- a-InGaZnO4, O atom (bonded to 1 In, 2 Ga and 1 Zn; 3.50 Å from the defect) at interstitial H (charge +1; as a hydroxyl; nearest metals Zn at 2.2 Å, Zn at 2.4 Å, Zn at 2.7 Å, In at 2.7 Å and In at 2.9 Å): r²SCAN (remark: such values missed their lab check; a learned potential made the glass; the sign means little, as η is near 1) NQCC C_Q for ¹⁷O -3.61 MHz, quadrupolar asymmetry parameter ηQ 0.99
- Al2O3 (amorphous, 7.2 surface F per nm²), reaction Ru(tmm)(CO)3 → Ru(tmm)(CO)2* + CO (Ru(tmm)(CO)3 = tricarbonyl(trimethylenemethane)ruthenium), 1.11 nm² cell, gas at 10 Pa: transition-state theory on rev-vdW-DF2//r²SCAN+rVV10 (remark: this method missed its lab check on sticking probabilities; one patch of a glass that a learned potential made; the slab has a lower form) log10 of the net turnover frequency in s⁻¹ at 150 °C, neglecting competing reactions -9.9, log10 of the net turnover frequency in s⁻¹ at 250 °C, neglecting competing reactions -8.2, log10 of the net turnover frequency in s⁻¹ at 350 °C, neglecting competing reactions -7.0, log10 of the net turnover frequency in s⁻¹ at 450 °C, neglecting competing reactions -6.1
- CH3-terminated α-cristobalite SiO2(101) (4.9 Si-CH3/nm²), O atom (in CO2; bonded to C) of reacted CO2 (turned into C2H3O2 (with CH3 from the slab, on Si)), coverage 0.61 per nm²: r²SCAN+rVV10 (remark: other products may be lower) bond length d(O-C) 1.20 Å, height relative to the topmost heavy atom of the surface before adsorption 0.2 Å
- ruthenium metal in P6_3/mmc, freestanding 1.22-nm-thick (11-20)-oriented thin film, 9 atomic layers, 300 K, current along [1-100]: PBEsol + non-self-consistent spin-orbit coupling on rescaled r²SCAN geometries (remark: not checked against measurements; functionals differ widely on its moments) ballistic-limit G/W (chemical potential shift Δμ = -0.2 eV) 9.76 G₀/nm, ballistic-limit G/W (chemical potential shift Δμ = -0.1 eV) 11.4 G₀/nm, ballistic-limit G/W (chemical potential shift Δμ = +0.1 eV) 11.0 G₀/nm, ballistic-limit G/W (chemical potential shift Δμ = +0.2 eV) 11.8 G₀/nm
- hydroxylated monoclinic HfO2(-111) (2.3 terminal OH and 2.3 bridging OH per nm²) with adsorbed N2, coverage 0.76 per nm², intact: r²SCAN+rVV10 (remark: not checked against measurements) adsorption energy, defined as E(adsorbate/surface) − E(surface) − E(free adsorbate) -0.39 eV
- Ir(111) with adsorbed B2: rev-vdW-DF2 net atoms-in-molecules (AIM) charge of the adsorbate 0.39 e, ΔΦ (after minus before adsorption) at one adsorbate per 1.03 nm² -0.08 eV, largest harmonic frequency of the adsorbed species 879 cm-1
- a-InGaO (In:Ga = 1:1), Ga atom (bonded to 4 O at 1.82 to 1.89 Å) (the lower in coupling of 2 such), defect-free, quenched sample 1: HSE06 on r²SCAN geometries (remark: such values missed their lab check; a learned potential made the glass) nuclear quadrupole coupling constant C_Q of ⁷¹Ga -14.2 MHz
- free-standing (110)-cut slab of CaF₂-type CeO2 (Fm-3m) containing 3 cation planes, bare: r²SCAN+rVV10 (remark: not checked against measurements) cation-plane spacing d(1–2), numbered from the outermost plane, mean of top and bottom 1.796 Å
- Sc-doped wurtzite AlN with Sc on 8.33% of cation sites, (0001) film at -1% biaxial strain, one quasi-random Al44Sc4N48 cell, single domain: LDA (remark: not checked against measurements) effective piezoelectric coefficient d33,f of a clamped film along the film normal 4.82 pm/V
- gaseous BH2Ph, name: phenylborane: ωB97M-V//ωB97X-D3(BJ) C 2p character of the excess-electron orbital in the relaxed anion 50 %, B 2p character of the excess-electron orbital in the relaxed anion 48 %, root-mean-square (RMS) radius of the orbital occupied by the extra electron in the geometry-optimized anion 2.4 Å
- reaction H2* + F* → HF* + H* on Si-terminated C49-TiSi2(021) (axes a < c < b): harmonic transition-state theory on optB88-vdW//rev-vdW-DF2 (remark: the same calculation in rev-vdW-DF2 missed its lab check on barriers) lg(kf/s⁻¹) at 200 °C, site-normalised, unit coverages -3.9, lg(kf/s⁻¹) at 300 °C, site-normalised, unit coverages -1.6, lg(kf/s⁻¹) at 400 °C, site-normalised, unit coverages 0.0, log10 of the site-normalized backward rate constant in s⁻¹ at unit coverages, 300 °C 8.2
- a-GaZnO (Ga:Zn = 1:1), Zn atom (bonded to 4 O; 3.78 Å from the defect) at an O vacancy holding one H (charge -1; as H on metal; the missing O was bonded to 2 Ga and 2 Zn; nearest metals Ga at 1.3 Å, Zn at 1.8 Å, Zn at 2.1 Å, Zn at 3.2 Å and Zn at 3.4 Å): HSE06 on r²SCAN geometries (remark: such values missed their lab check; a learned potential made the glass; metals trap two of the electrons, and in HSE06 such forms are almost never as stable as charge +1) ⁶⁷Zn NMR quadrupolar coupling parameter C_Q 17.3 MHz
- gas-phase reaction MoF6 + C6H5OH → Mo(OC6H5)F5 + HF, second reactant: a molecular model of a phenolic hydroxyl; surface modeled: an oxidised carbon mask, or a resist: ωB97X-D3(BJ) molar activation entropy from infinitely separated reactants along the singlet reaction path at 1 bar and 298 K -177.4 J/(mol K), zero-point energy of the singlet transition state relative to the separated reactants -1.9 kJ mol⁻¹
- stepped Mo(321) with one Mo atom at a depth of 4.0 Å replaced by In: r²SCAN+rVV10 on rescaled rev-vdW-DF2 geometries (remark: the same calculation in rev-vdW-DF2 missed its lab check on pure metals) reaction energy of In-for-Mo substitution by InH3 gas, with 3/2 H2(g) and solid Mo as by-products -1.16 eV
- gas-phase dissociative electron attachment e⁻ + NEtMe2 → NMe2 + C2H5⁻, parent molecule: ethyldimethylamine: PBE0-D3(BJ)//ωB97X-D3(BJ) (remark: not checked against measurements) thermodynamic threshold energy at 0 K 3.49 eV
- ScIr3B4 in P6_3/m, r2SCAN structure: HSE06 + Boltzmann transport with a constant relaxation time (remark: the same calculation in r2SCAN missed its lab check on Hall coefficients for a constant mean free path) low-field Hall coefficient R0 for H ∥ a at T = 295 K 52.8 ×10⁻¹⁰ m³/C, low-field ordinary Hall coeff. (295 K, B ∥ c, n-type negative) 22.3 ×10⁻¹⁰ m³/C, ordinary Hall coefficient R0 in the weak-field limit at 295 K, averaged over directions (negative for electron-like carriers) 42.6 ×10⁻¹⁰ m³/C